Calculations on Pd4SiAs [Pnma] with DFT (r2SCAN) yield a worst-axis ρ_0λ of 25.4 ×10⁻¹⁶ Ω m².

Calculations on Ta10TeSe3 [P4mm] with r2SCAN+rVV10 yield a worst-axis ρ_0λ of 99.8 ×10⁻¹⁶ Ω m².